First-principles data

Within vdW-DF-cx, the trigonal VCrSe2 (10-10) surface in P-3m1 (6.3 Å film) (remark: not the ground state) is found to have an electronic density of states near the Fermi level (within about 0.2 eV) of 0.804 states/eV per atom, a DOS spin polarization near EF of 17.95 % and a highest spin moment of any atom of 3.303 Bohr magnetons. Within HSE06@PBE, the cubic TlI (110) surface (11.9 Å film) is found to have a computed min. direct gap of 2.652 eV. In experiments on bulk TlI (Cmcm), the band gap is 2.79 eV. Within DFT (PBEsol), an In-on-Si substitution (site 2 of 2) in orthorhombic PtNiSi2 in Pmn21 (12.5% In) is found to have an electronic density of states near the Fermi level (within about 0.4 eV) of 0.267 states/eV per atom. monoclinic La3Al11 in C2/m was studied in r2SCAN meta-GGA, where its a equals 13.85 angstrom, its cell parameter along the b axis equals 10.09 angstrom and its cell length c equals 4.423 angstrom. the orthorhombic VNbSe4 (100) surface in Cmmm (13.0 Å film) was studied in DFT-LDA (remark: doubtful), where its net magnetic moment μ equals 0.05 μ_B/atom. A neutral Sn interstitial in SnC in P63mc (36-atom cell, Sn-rich) was studied in PBE+D3 (remark: doubtful: it includes the strain energy of another functional's geometry), where its defect formation energy equals 7.31 eV. the tetragonal AgCoAl (110) surface in I4mm (8.2 Å film) was studied in DFT (PBE), where its electronic density of states near the Fermi level (within about 0.2 eV) equals 0.835 states/eV per atom. Within PET-OMat-S (machine-learned potential), Al5P2As3 in Imm2 is found to have a wavenumber of the lowest-lying optical phonon at the Brillouin zone centre (negative if imaginary) of 78.78 cm⁻¹. An Al-on-Si substitution in tetragonal WGeSi in I4mm (1 in 9) was studied in PET-MAD-S 1.6 (machine-learned potential), where its ΔE_sub equals -0.25 eV. Within DFT-LDA, the (11-20) surface of MoP in P-6m2 (8.1 Å film) (remark: doubtful: it includes the strain energy of another functional's geometry) is found to have a surface energy per unit area of 2.84 J m-2. A sheet of InTe in P-6m2 (2 layers) was studied in MACE-MPA-0+D3(BJ) (machine-learned potential), where its cleavage energy equals 0.30 J m-2. Within DFT (PBE), the rhombohedral ordered ZnS0.5Te0.5 (11-20) surface in R3m (8.2 Å film) is found to have a surface energy per unit area of 0.18 J m-2. Within vdW-DF-C09, orthorhombic CrOCl in Pmmn is found to have a volume of 15.4 Å³ per atom. Within r²SCAN+rVV10, a nanosheet of tetragonal Bi2OS2 in P4/nmm (1 layer) is found to have an ionization energy of 5.11 eV. monoclinic ordered CaBr1.5Cl0.5 in Pm was studied in DFT (PBEsol), where its low-frequency dielectric constant equals 7.5. the cubic Ag2O (111) surface (5.4 Å film) was studied in DFT (PBEsol), where its ionization energy equals 5.39 eV.